Ni$_2$AgGe [Fm-3m, No. 225] by DFT (PBEsol) -> elastic stiffness constant C$_{44}$ 15.64 GPa, VRH Poisson's ratio 0.474, polycrystalline longitudinal sound velocity 4.390 km/s, polycrystalline transverse sound velocity 0.974 km/s, Debye characteristic temperature from elastic data 141.9 K
AlWMoNi [F-43m, No. 216] by r2SCAN meta-GGA -> elastic stiffness constant C$_{44}$ 108.0 GPa, directionally averaged bare plasma frequency 4.278 eV, product of resistivity and electron mean free path, averaged over directions 9.964 10⁻¹⁶ Ω m², VRH Poisson's ratio 0.348, polycrystalline longitudinal sound velocity 5.502 km/s, polycrystalline transverse sound velocity 2.655 km/s
ordered In$_{0.5}$Sc$_{0.5}$N [R3m, No. 160] by PET-OMat-S (machine-learned potential) -> elastic stiffness constant C$_{44}$ 36.74 GPa, VRH Poisson's ratio 0.334, polycrystalline longitudinal sound velocity 6.125 km/s, polycrystalline transverse sound velocity 3.060 km/s, Debye characteristic temperature from elastic data 411.1 K
PtAu [P4/mmm, No. 123] by PET-MAD-S 1.6 (machine-learned potential) (remark: doubtful: it relaxed to a cell whose proportions differ from the given one's by over 8%) -> elastic stiffness constant C$_{44}$ 46.86 GPa, VRH Poisson's ratio 0.402, polycrystalline longitudinal sound velocity 3.337 km/s, polycrystalline transverse sound velocity 1.354 km/s, Debye characteristic temperature from elastic data 179.3 K
BeZnS$_2$ [P-4m2, No. 115] by PET-OMat-S (machine-learned potential) -> elastic stiffness constant C$_{44}$ 58.34 GPa, VRH Poisson's ratio 0.261, polycrystalline longitudinal sound velocity 6.480 km/s, polycrystalline transverse sound velocity 3.687 km/s, Debye characteristic temperature from elastic data 472.7 K
Ti$_2$NbC$_2$N [I4mm, No. 107] by PET-OMat-S (machine-learned potential) -> elastic stiffness constant C$_{44}$ 142.7 GPa, VRH Poisson's ratio 0.242, polycrystalline longitudinal sound velocity 9.034 km/s, polycrystalline transverse sound velocity 5.272 km/s, Debye characteristic temperature from elastic data 795.3 K
Nb [Im-3m] by DFT (PBEsol) -> elastic stiffness constant C$_{44}$ 17.45 GPa, VRH Poisson's ratio 0.423, polycrystalline longitudinal sound velocity 5.026 km/s, polycrystalline transverse sound velocity 1.831 km/s, Debye characteristic temperature from elastic data 238.8 K; vs experiment: C44 28.7 GPa (bcc, single crystal, adiabatic), Poisson's ratio 0.38 (annealed), longitudinal speed of sound 5.07 km/s, transverse speed of sound 2100 m/s, or 2.1 km/s (bcc), Debye temperature 275 K (low-temperature value)
PdRuGe [F-43m, No. 216] by PET-OMat-S (machine-learned potential) -> elastic stiffness constant C$_{44}$ 38.41 GPa, VRH Poisson's ratio 0.358, polycrystalline longitudinal sound velocity 5.048 km/s, polycrystalline transverse sound velocity 2.372 km/s, Debye characteristic temperature from elastic data 313.7 K